Simulation summary

According to HSE06 hybrid DFT, beta-sodium metagallate has a ΔHf of -1.94 eV per atom.
According to HSE06 hybrid DFT, In2TiO5 (indium titanate) (Pnma) has a ΔHf of -2.21 eV per atom.
According to r2SCAN meta-GGA, MgHf3N4 (R-3m) has a ΔHf of -1.77 eV per atom.
According to r²SCAN+rVV10, Ca2BiO2(AsO4) (Cmc21) has a ΔHf of -2.36 eV per atom.
At the r²SCAN+rVV10 level, titanium aluminium carbide 312 MAX phase shows a ΔHf of -0.90 eV per atom.
According to HSE06 hybrid DFT, Ruddlesden-Popper Sr2TiO4 (I4/mmm) has a ΔHf of -3.16 eV per atom. In experiments on it, the formation enthalpy is -2287.4 kJ/mol, or -3.3868 eV/atom (298 K).
At the revTPSS level, Fe6CoSi (P4/mmm) shows a ΔHf of -0.19 eV per atom.
According to r²SCAN+rVV10, KInSe2 (Fdd2) has a ΔHf of -1.07 eV per atom.
At the HSE06 hybrid DFT level, CsCl3 (Pnma) shows a ΔHf of -1.10 eV per atom.
According to r2SCAN meta-GGA, Gd3ZnAlS7 (P63) has a ΔHf of -1.88 eV per atom.
At the r2SCAN meta-GGA level, Ta5V (Cmmm) shows a ΔHf of 0.01 eV per atom.
According to r2SCAN meta-GGA, Sc2RhB6 (Pbam) has a ΔHf of -0.79 eV per atom.